{"compound": "tetragonal Mg4K2Cs2SbAs3", "space_group": "I4mm", "method": "PBEsol", "remark": "without LO-TO splitting", "highest phonon wavenumber at q = 0 (without LO–TO splitting) [1/cm]": 305}
{"compound": "cubic TiNi2 intermetallic", "space_group": "Fd-3m", "method": "HSE06", "lowest ω_opt(Γ) (< 0 if imaginary) [1/cm]": -78.22}